{"compound": "amorphous mixed oxide of indium, gallium and zinc in the atomic proportions 1:2:1", "system": "defect-free", "method": "LAK on r2SCAN geometries", "remark": "such values missed their lab check, which had only other elements; a learned potential made the glass", "mean absolute ¹¹⁵In quadrupolar coupling constant C_Q averaged over 8 quenched samples [MHz]": 210, "¹¹⁵In NMR quadrupolar coupling C_Q (mean absolute value, minimum over 8 melt-quench models) [MHz]": 193, "site-averaged absolute QCC (C_Q) of In-115, maximum among 8 quenched structures [MHz]": 238, "1σ of the mean absolute ¹¹⁵In C_Q over 8 quenched samples [MHz]": 16}